Computed values

## GaNbO4 (space group No. 82), substitutional hafnium on the niobium site (Hf_Nb), on 1 of 4 sublattice sites
r²SCAN results
lattice parameter a: 5.980 Å
lattice parameter c: 8.565 Å
average nearest-neighbor distance at the 4-coordinate dopant site: 1.926 Å
relative change in volume per atom: 1.776 %